Simulation summary

When carbon (C) [No. 227] is calculated with PET-OMat-S (machine-learned potential), the mean lattice thermal conductivity at 300 K is 2203 W/(m K) and the mean lattice thermal conductivity at 300 K with a single isotope of each element is 3131 W/(m K). When it is measured, the thermal conductivity is 2000 W/(m K) (diamond, type I).

We ran PET-MAD-S 1.6 (machine-learned potential) on InAlPAs [No. 156] ((0001) biaxial strain, ε = +2.4%) and found that its mean lattice thermal conductivity at 300 K is 32.42 W/(m K), its lattice thermal conductivity across the c axis at 300 K is 35.36 W/(m K), its lattice thermal conductivity along the c axis at 300 K is 26.53 W/(m K) and its mean lattice thermal conductivity at 300 K with a single isotope of each element is 32.49 W/(m K).